Simulation summary

r²SCAN run on rhombohedral MgGa2SnO6 [R3] finished: per-atom electron population of the occupied Ga(4s) states = 0.6, centre of gravity of the occupied Ga 4s states with respect to the top of the valence band = -5.46 eV, per-atom electron population of the occupied Ga(4p) states = 0.8, centre of gravity of the occupied Ga 4p states with respect to the top of the valence band = -3.23 eV, per-atom electron population of the occupied Sn(5s) states = 0.6, centre of gravity of the occupied Sn 5s states with respect to the top of the valence band = -5.94 eV